DFT results

crystal & case & theory & remark & E$_{f}$/adsorbate (mean) at 1.0 per nm², gas references CH$_{4}$, H$_{2}$O and H$_{2}$ [eV] & E$_{f}$/adsorbate (mean) at 2.0 per nm², gas references CH$_{4}$, H$_{2}$O and H$_{2}$ [eV] & E$_{f}$/adsorbate (mean) at 3.0 per nm², gas references CH$_{4}$, H$_{2}$O and H$_{2}$ [eV] & E$_{f}$/adsorbate (mean) at 4.0 per nm², gas references CH$_{4}$, H$_{2}$O and H$_{2}$ [eV] \\
\hline
acetylacetonate adlayer on the Al/Rh-terminated RhAl(110) slab & 1.01 nm² cell, acac: acetylacetonate & rev-vdW-DF2 & not checked against measurements & 4.30 & 4.16 & 4.22 & 4.47 \\